Q: What does r2SCAN give for Au₂SiBi [R-3m, #166]?
A: The color coordinate L* is 90, the CIE 1976 a* coordinate is 2, the b* value is -1 and the CIELAB chroma C* is 2.

Task: estimate the r2SCAN result for La5Co2B6 [R-3m].
Answer: modulus of the boron nuclear quadrupole coupling e²Qq/h 0.510 MHz and highest-frequency B NQR line 0.255 MHz

Q: What does r2SCAN give for La₄IrZn [F-43m, #216]?
A: The color coordinate L* is 85, the CIE 1976 a* coordinate is -3, the b* value is 13 and the CIELAB chroma C* is 13.

Q: What does r²SCAN+rVV10 give for Ca₂GaBi₂ [Cmc2₁, #36]?
A: The shortest Ga–Bi distance is 2.86 Å, the shortest Ca–Bi distance is 3.19 Å and the shortest Ca–Ga distance is 3.23 Å.

Q: What does r2SCAN give for MgFe₃Ru₃P₄ [P-6m2, #187]?
A: The average Bader volume per Mg atom is 5.4 Å^3, the average Bader volume per Fe atom is 9.9 Å^3, the average Bader volume per Ru atom is 16.1 Å^3 and the average Bader volume per P atom is 15.0 Å^3.

Task: estimate the r2SCAN result for TiTaMn₄ [F-43m, #216].
Answer: C11 253 GPa, C12 69.4 GPa and C44 96.7 GPa

Task: estimate the r2SCAN result for Co₂Ni₈Zn [C2/m, #12].
Answer: magnetization 0.86 T and spin polarisation P(EF) -63 %

Task: estimate the r2SCAN result for HfNb₅Mo₄ [P4/mmm, #123].
Answer: C11 333 GPa, C12 129 GPa, C13 128 GPa, C33 303 GPa, C44 37.5 GPa and C66 34.4 GPa

Q: What does r²SCAN+rVV10 give for CsBeCrSe₃ [Cmcm, #63]?
A: The Vzz at the Cs nucleus is 9.52 ×10²¹ V/m², the quadrupole asymmetry parameter for cesium is 0.82, the modulus of the cesium nuclear quadrupole coupling e²Qq/h is 0.789 MHz, the highest-frequency Cs NQR line is 0.157 MHz, the Vzz at the Be nucleus is -0.20 ×10²¹ V/m² and the quadrupole asymmetry parameter for beryllium is 0.65.

Q: What does r2SCAN give for Sn₂OF₅ [C2/m, #12]?
A: The distance to the convex hull is 0.0 meV atom⁻¹, the cohesive energy Ec is 4.21 eV/atom, the density is 5.05 g/cm³ and the formation energy per atom including spin-orbit coupling is -2.481 eV/atom.

Task: estimate the r2SCAN result for Na₅GeP₃ [P2₁/c, #14].
Answer: Ge 4s PDOS per atom integrated over occupied states 1.3, occupied Ge 4s band centre relative to the VBM -9.20 eV, Ge 4p PDOS per atom integrated over occupied states 2.5, P 3p PDOS per atom integrated over occupied states 4.4 and occupied P 3p band centre relative to the VBM -1.46 eV

Q: What does r2SCAN give for LiBaLaS₃ [Pnma, #62]?
A: The modulus of the barium nuclear quadrupole coupling e²Qq/h is 14.7 MHz, the highest-frequency Ba NQR line is 7.35 MHz, the Vzz at the La nucleus is -3.01 ×10²¹ V/m², the quadrupole asymmetry parameter for lanthanum is 0.12, the modulus of the lanthanum nuclear quadrupole coupling e²Qq/h is 15.0 MHz and the highest-frequency La NQR line is 3.21 MHz.

Task: estimate the r²SCAN+U result for CaMnTi₈(PO₄)₁₂ [R-3, #148].
Answer: electron DOS mass mde 18 mₑ, effective density of states in the conduction band at 300 K 1.9e+21 cm⁻³, separation between the lowest conduction band and the next one of the same spin 0.00 eV, E_CBM(opposite spin) − E_CBM 0.02 eV, density of states effective mass of holes 10 mₑ and effective density of states in the valence band at 300 K 8.5e+20 cm⁻³

Task: estimate the r²SCAN+rVV10 result for K₂PdSb₂ [Cmcm, #63].
Answer: electron DOS mass mde 3.5 mₑ, effective density of states in the conduction band at 300 K 1.7e+20 cm⁻³, energy separation between the two lowest conduction bands 0.00 eV, mh 1.8 mₑ, density of states effective mass of holes 4.9 mₑ and effective density of states in the valence band at 300 K 2.7e+20 cm⁻³

Q: What does r2SCAN give for Sr₂MgAu [Amm2, #38]?
A: The V/N is 33.7 Å³ per atom.

Q: What does r2SCAN give for Ti₂FeIr₉ [P4/mmm, #123]?
A: The product of resistivity and electron mean free path along the least favourable axis is 12.3 ×10⁻¹⁶ Ω m² and the transport spin polarization is -2 %.

Q: What does r2SCAN give for Mg₄Ga₅Sn [P4/mmm, #123]?
A: The N(EF) including spin-orbit coupling is 0.36 per eV per atom.

Task: estimate the r2SCAN result for BaSbF₇ [P-1, #2].
Answer: B/G 1.86, longitudinal sound velocity 3.29 km s⁻¹, transverse wave speed cT 1.84 km s⁻¹, Debye sound velocity vD 2.05 km s⁻¹, TD 248 K and κph,min 0.64 W/(m·K)

Q: What does r2SCAN give for Zr3Co2AuAl3 [P-62m]?
A: The orbital-resolved DOS at EF for Zr 4d (eV⁻¹ per Zr atom) is 0.29, the orbital-resolved DOS at EF for Co 3d (eV⁻¹ per Co atom) is 0.19, the orbital-resolved DOS at EF for Au 5d (eV⁻¹ per Au atom) is 0.033 and the orbital-resolved DOS at EF for Al 3p (eV⁻¹ per Al atom) is 0.10.

Task: estimate the r2SCAN result for HoCo₃Cu₂ [P6/mmm, #191].
Answer: bare plasma frequency ωpl 3.37 eV, r.m.s. Fermi speed 3.78 ×10⁵ m/s, resistivity–mean free path product (ρλ) 17.7 ×10⁻¹⁶ Ω m², minimum unscreened plasma frequency 3.24 eV, largest principal value of ωp 3.43 eV and resistivity × MFP along the best axis 16.1 ×10⁻¹⁶ Ω m²

Q: What does r2SCAN give for HfNbV4 [F-43m]?
A: The average net Bader charge per Hf atom is 1.06 e, the average net Bader charge per Nb atom is 0.16 e and the average net Bader charge per V atom is -0.30 e.

Task: estimate the r2SCAN result for PtInSi [P4/nmm, #129].
Answer: real part of the dielectric constant at a wavelength of 633 nm -3.4 and imaginary permittivity ε″ at 633 nm 9.2

Q: What does r2SCAN give for CaRhCuGe2 [I-4m2]?
A: The absorption cross section per unit volume of a small sphere in water from 400 to 700 nm is 25 μm²/μm³ and the absorption cross section per unit volume of a small sphere in water from 700 to 1350 nm is 6.7 μm²/μm³.

Q: What does r²SCAN+U give for Mn3Sn3Te2O16 [Cm]?
A: The Mn 3d PDOS per atom integrated over occupied states is 5.0, the occupied Mn 3d band centre relative to the VBM is -3.96 eV, the Sn 5s PDOS per atom integrated over occupied states is 0.6, the occupied Sn 5s band centre relative to the VBM is -8.10 eV, the Sn 5p PDOS per atom integrated over occupied states is 0.9 and the occupied Sn 5p band centre relative to the VBM is -5.72 eV.

Q: What does r²SCAN+U give for LaCeMo2O8 [I-4]?
A: The Ce 4f PDOS per atom integrated over occupied states is 1.2, the occupied Ce 4f band centre relative to the VBM is -0.32 eV, the Mo 4d PDOS per atom integrated over occupied states is 3.6, the occupied Mo 4d band centre relative to the VBM is -5.81 eV, the O 2p PDOS per atom integrated over occupied states is 4.8 and the occupied O 2p band centre relative to the VBM is -4.80 eV.

Q: What does r2SCAN give for NbMnCo [Imma]?
A: The average Bader volume per Nb atom is 14.6 Å^3, the average Bader volume per Mn atom is 12.2 Å^3 and the average Bader volume per Co atom is 13.3 Å^3.

Q: What does r²SCAN+U give for GdNiO₂ [C2/m, #12]?
A: The electron DOS mass mde is 7.4 mₑ, the effective density of states in the conduction band at 300 K is 5e+20 cm⁻³, the separation between the lowest conduction band and the next one of the same spin is 0.00 eV, the mh is 3.5 mₑ, the density of states effective mass of holes is 7.5 mₑ and the effective density of states in the valence band at 300 K is 5.2e+20 cm⁻³.

Task: estimate the r2SCAN result for NbCrGaC [P-6m2].
Answer: bare plasma frequency ωpl 2.95 eV, r.m.s. Fermi speed 3.31 ×10⁵ m/s, resistivity–mean free path product (ρλ) 22.7 ×10⁻¹⁶ Ω m², minimum unscreened plasma frequency 0.39 eV, largest principal value of ωp 3.60 eV and resistivity × MFP along the best axis 15.3 ×10⁻¹⁶ Ω m²

Task: estimate the r2SCAN result for TmNiIn [P-62m, #189].
Answer: Vzz at the In nucleus -4.41 ×10²¹ V/m², quadrupole asymmetry parameter for indium 0.70, modulus of the indium nuclear quadrupole coupling e²Qq/h 82.3 MHz and highest-frequency In NQR line 13.1 MHz

Task: estimate the r2SCAN result for Hf₂GaAl₆ [C2/m, #12].
Answer: real part of the dielectric constant at a wavelength of 633 nm -0.03 and imaginary permittivity ε″ at 633 nm 33

Task: estimate the r2SCAN result for MgRh₂Bi [Fm-3m, #225].
Answer: net spin moment 0.22 μ_B/atom

Task: estimate the r2SCAN result for SrScZrPt2 [I-4m2].
Answer: Im ε_inter at ħω = 3 eV 8.0 and Im ε_inter at ħω = 5 eV 9.3